When Sc3SeS2 in No. 12 is calculated with r2SCAN meta-GGA, the lattice constant a is 6.490 Å, the lattice constant b is 11.27 Å, the lattice constant c is 3.747 Å, the density is 4.125 g/cm³, the mean distance to the nearest neighbour is 2.594 Å and the mean distance from S to its 6 nearest neighbours is 2.618 Å.
When the (100) surface of Sr2Ti2Bi2OF2 in I4/mmm (4.1 Å film) is calculated with HISS+SOC, the computed smallest direct gap is 0.660 eV.
When a (110) film of MgZrPd2 (about 9 Å thick) is calculated with DFT-LDA, the work function is 3.8 eV.
When substitutional I on the S site in V2CS in No. 166 (1 in 7) is calculated with DFT-LDA, the density of states within about 0.4 eV of the Fermi level is 0.699 states/eV per atom.
When substitutional Pb on the Li site (6-fold site) in Li2MgCoF6 in No. 146 (1 in 8) is calculated with HSE06 hybrid DFT (remark: doubtful), the computed widest gap near the Fermi level is 3.034 eV.
When a (101) film of NiCuIn4 (about 7 Å thick ({111} on the underlying cubic axes), with Al for the outermost In) is calculated with HSE06 hybrid DFT, the computed band gap is 0.0 eV.
We ran r2SCAN meta-GGA on the (110) surface of Nb5Pt4Cu in P4/mmm (7.9 Å film) and found that its mean distance to the nearest neighbour is 2.723 Å, its distance between the film's outermost nuclei is 6.050 Å and its shortest distance between two atoms is 2.630 Å.
When the neutral Ge vacancy in ordered Si0.5Ge0.25Sn0.25 in No. 44 (32-atom cell, from the pure elements) is calculated with HSE06 hybrid DFT (remark: doubtful: it includes the strain energy of another functional's geometry), the formation energy is 3.7 eV.
We ran HSE06 hybrid DFT on substitutional Hg on the Ag site in chalcopyrite AgAlS2 in No. 122 (1 in 8) (remark: doubtful: it includes the strain energy of another functional's geometry) and found that its substitution energy is 1.7 eV.
We ran r2SCAN meta-GGA on neutral antisite Rh on the Ru sublattice in RuRh2Al3 in No. 123 (24-atom cell, from the pure elements) and found that its formation energy is -1.0 eV.
When the Pb2CdSnTe4(110) surface in No. 99 (6.3 Å film) is calculated with r2SCAN meta-GGA, the ionization potential is 4.4 eV.
We ran GGA-PBEsol on the MnPt2Al4(10-11) surface in No. 166 (10.8 Å film) and found that its computed band gap is 0.0 eV.
When neutral antisite Y on the In sublattice in Y2InSn2 in No. 127 (30-atom cell, from the pure elements) is calculated with GAM (remark: doubtful: it includes the strain energy of another functional's geometry), the formation energy is -1.8 eV.
We ran vdW-DF-cx on a sheet of ordered WS1.5Se0.5 in No. 11 (1 layer) (remark: doubtful) and found that its ionization potential is 5.8 eV.
When the SnGe2Se2Te(110) surface in No. 36 (11.4 Å film) is calculated with HSE06 hybrid DFT, the electron affinity is 3.5 eV.
When Co8Au in No. 139 is calculated with EAM (force field), the elastic constant C44 is 86.19 GPa, the Poisson's ratio (Hill average) is 0.358, the longitudinal speed of sound in a polycrystal is 4.856 km/s, the transverse speed of sound in a polycrystal is 2.283 km/s and the elastic Debye temperature is 335.9 K.
We ran r2SCAN meta-GGA on CrRh2 in No. 194 and found that its lattice constant a is 2.655 Å, its lattice constant c is 12.79 Å, its density is 10.96 g/cm³, its mean distance to the nearest neighbour is 2.518 Å and its shortest distance between two atoms is 2.518 Å.
We ran HSE06 hybrid DFT on the Fe4CoGa2(0001) surface in No. 166 (5.8 Å film) and found that its density of states within about 0.2 eV of the Fermi level is 0.249 states/eV per atom, its spin polarisation near the Fermi level is -8.80 % and its largest spin moment on one atom is 3.024 μB.
When the (110) surface of MgZr3Co2 in P4/mmm (8.6 Å film) is calculated with r2SCAN meta-GGA, the net magnetic moment is 0.2 μB per atom.
We ran GGA-PBEsol on the neutral Y vacancy (site 1 of 2) in Y6As5S in No. 12 (36-atom cell, from the pure elements) and found that its formation energy is 5.1 eV.
We ran HSEsol on the MgZrZn2(110) surface in No. 225 (11.5 Å film) (remark: doubtful: it includes the strain energy of another functional's geometry) and found that its surface energy is 1.4 J/m².
We ran r2SCAN meta-GGA on the RaCd2P2(11-20) surface in No. 164 (4.4 Å film) and found that its surface energy is 0.6 J/m².
We ran r2SCAN meta-GGA on the YbCr2Si2(100) surface in No. 139 (5.6 Å film) (remark: doubtful) and found that its surface energy is 1.4 J/m².
We ran r2SCAN meta-GGA on a neutral Ga self-interstitial in Ga3Al3P4Sb2 in No. 8 (36-atom cell, from the pure elements) and found that its formation energy is 3.2 eV.